r2SCAN+rVV10 gives iPrCpH adsorbed on bare Cu(111) (coverage 1.14 per nm², intact) a net Bader charge on the adsorbate of -0.05 e and a work function change on adsorption of -1.27 eV.

CCSD(T) with measured sublimation enthalpies gives the reaction IrCp(CO)2(g) + 5/2 N2H4(g) → Ir(s) + 5 HCN(g) + 2 CO(g) + 5 H2(g) a reaction enthalpy at 298 K of 3.83 eV.

r2SCAN+rVV10//rev-vdW-DF2 gives solid Ga(NMe3)H3 (molecular crystal, space group R3) (remark: the same calculation in rev-vdW-DF2 missed its lab check on differences between like compounds) a static sublimation energy (no vibrations) of 68.5 kJ/mol and a sublimation enthalpy at 298 K of 63.6 kJ/mol.

B2GP-PLYP-D3(BJ)//ωB97X-D3(BJ) predicts that gaseous Si(iPr)Cl2 (name: dichloro(isopropyl)silicon) has an adiabatic electron affinity of 2.16 eV.

transition-state theory on r2SCAN+rVV10 predicts that (diisopropylamino)silane adsorbed on amorphous SiO₂ with 4.1×10¹⁴ OH/cm² (1.45 nm² cell) (remark: not checked against measurements; one patch of a glass that a learned potential made; the reference surface relaxed to a lower form; the slab has a lower form) has a Arrhenius activation energy of molecular desorption (250 °C) of 1.01 eV, a log10 of the prefactor of molecular desorption in s⁻¹ (250 °C) of 19.4, a log10 of the rate constant of molecular desorption in s⁻¹ (150 °C) of 7.3, a log10 of the rate constant of molecular desorption in s⁻¹ (250 °C) of 9.7, a log10 of the rate constant of molecular desorption in s⁻¹ (350 °C) of 11.2 and a log10 of the rate constant of molecular desorption in s⁻¹ (450 °C) of 12.3.

r2SCAN-D4//ωB97X-D3(BJ) gives the loss of PH₃ from CoCl₂(PH₃) to give CoCl₂ in the gas phase (remark: not checked against measurements) a bond dissociation energy at 0 K of 0.79 eV.

HSE06 on r2SCAN geometries gives an O atom (bonded to 4 In; 3.25 Å from the defect) at an O vacancy holding one H (charge +1; as H on metal; the missing O was bonded to 2 In, 1 Ga and 1 Zn; nearest metals In at 2.1 Å, Zn at 2.2 Å, In at 2.2 Å, Ga at 2.4 Å and In at 3.6 Å) in a-InGaZnO (In:Ga:Zn = 10:1:1) (remark: such values missed their lab check; a learned potential made the glass) a quadrupole coupling C_Q of ¹⁷O of -3.17 MHz.

LDA on r2SCAN+rVV10 geometries predicts that a substrate-free HfO₂ film with a thickness of 12 cation layers, cut parallel to the (011) plane of the polar Pca21 crystal (polar axis c, with 1 × (OH⁻ added on the positive face and H⁺ added on the negative face) per 37 Å² cell) (remark: not checked against measurements; sensitive to the arrangement of H) has a vacuum level at the polarization's positive face minus that at its negative face of 1.24 eV.

scalar-relativistic LDA predicts that an isolated neutral F–Os atom pair (lowest electronic state found, head-on collision, by centre-of-mass energy) (remark: not checked against measurements) has a distance of closest approach (at 300 eV) of 0.696 Å, a distance of closest approach (at 1000 eV) of 0.4994 Å and a distance of closest approach (at 3000 eV) of 0.3411 Å.

RPBE on r2SCAN+rVV10 geometries gives a shorted MIM capacitor with a wurtzite AlN(0001) dielectric and W(110) electrodes (6 cation planes thick, bcc W strained to fit the film, abrupt single-domain model) (remark: the same calculation in HSE06 missed its lab check; the film is so thin that its interfaces distort its middle) an electron barrier (interface that the polarization points away from) of 1.72 eV, an electron barrier (interface that the polarization points toward) of 2.58 eV, a hole barrier (interface that the polarization points away from) of 2.65 eV and a hole barrier (interface that the polarization points toward) of 1.79 eV.

r2SCAN+rVV10 gives the reaction O-H* + TiCl4 → O-TiCl3* + HCl on disordered RuO2 layer on Ru(0001), with 3.8 OH per nm² (a model of ruthenium's native oxide) (1.57 nm² cell) (remark: not checked against measurements; one patch of a glass that a learned potential made; other bonds change too) a desorption energy of the gaseous product of 0.31 eV.

PBE0-D3(BJ) on r2SCAN+rVV10 geometries predicts that the reaction B-N + HF → B-F + H-N of one molecule with one B-N bond in amorphous SiBCN with 8% H (modelled as Si28B24N54C8H10) (at one 1.45 Å bond picked for a low transition state and for a low product, with the attacked B bonded to 3 N, and the leaving N to 1 H and 2 B at angles of 104° and 118° to the bond) (remark: the glass is a bond-switching model; this glass's gap and easiest reactions may be those of defects; the attacked bond doesn't fully break) has a computed gap of the cell at Γ (in the product) of 4.14 eV.